DFT results

| formula | space group | functional | remark | result |
|---|---|---|---|---|
| cubic Rb₃InH₆ | Fm-3m | GGA-PBEsol | - | static dielectric constant 20.6 |
| Ca3SSe2 | P-3m1 | LDA | - | electron effective mass 0.37 m_e |
| tetragonal AgCuAl₂Te₄ | I-42m | GGA-PBEsol | doubtful | static dielectric constant 11.7 |
| tetragonal Co₂AlSi | P4/mmm | GAM | - | density of states within about 0.2 eV of the Fermi level 0.305 states/eV per atom; mean Fermi velocity 5.412 10⁵ m/s; spin polarisation near the Fermi level 49.54 %; largest spin moment on one atom 0.661 μB |